BaCCdF$_{2}$O$_{3}$ (space group P6$_{3}$/m, #176) | SevenNet-0 (machine-learned potential) (remark: without LO-TO splitting) | highest zone-center phonon frequency 1408 cm-1
N$_{2}$VY (space group R-3m, #166) | PBEsol+DMFT | largest lasting moment of a d shell in the paramagnet 0.677 μB | largest instantaneous moment of a d shell 1.841 μB | mass enhancement of the quasiparticles 1.796
CdGeO$_{4}$Zn (space group Pmc2$_{1}$, #26) | r²SCAN | lowest optical phonon at the zone centre (negative if imaginary) -51.30 cm⁻¹
Cd$_{4}$Hg$_{3}$S$_{6}$Se (space group R3m, #160), at 2 GPa | r²SCAN | volume 25.3 Å³/atom
MgHfCu2 (space group P4/mmm) | r²SCAN | phonon-limited resistivity at 300 K 20.6 μΩ cm
Cl$_{2}$Na (space group I4/mmm, #139) | DD-RSH-CAM | computed band gap 7.09 eV
C$_{4}$SiTiV$_{2}$ (space group Pmm2, #25) | PET-MAD-S 1.6 (machine-learned potential) | volume 11.6 Å³/atom
CaCd$_{3}$ (space group Pm-3m, #221) | PBEsol (remark: doubtful) | phonon-limited resistivity at 300 K 16.5 μΩ cm
CsO$_{2}$Sc (space group P4/nmm, #129) | r²SCAN-L | hole mass (harmonic mean over directions) 2.849 m_e
AsGa$_{2}$N (space group P3m1, #156), +1.5% biaxial strain in the (11-20) plane | HSE06 | volume 17.0 Å³/atom
As$_{3}$B$_{4}$P (space group P-43m, #215) | GFN1-xTB (tight binding) | volume 12.8 Å³/atom
ZnInF5 (space group C2/c) | r²SCAN | formation energy -2.68 eV/atom
Co2NiSi3P6 (space group C2) | PBEsol | density of states within about 0.4 eV of the Fermi level 0.472 states/eV per atom
Ti5TaAl2C4 (space group P3m1) | SevenNet-l3i5 (machine-learned potential) | shear modulus (Hill average) 88.75 GPa | Young's modulus (Hill average) 226.6 GPa | elastic constant C11 312.8 GPa | elastic constant C12 116.4 GPa | elastic constant C13 97.03 GPa | elastic constant C33 277.8 GPa
AlIrNiTi (space group F-43m, #216), at 8 GPa | SevenNet-l3i5 (machine-learned potential) | volume 13.3 Å³/atom
Cd$_{2}$HgMgTe$_{4}$ (space group P-42m, #111), at 1 GPa | LDA (remark: without LO-TO splitting) | highest zone-center phonon frequency 269 cm-1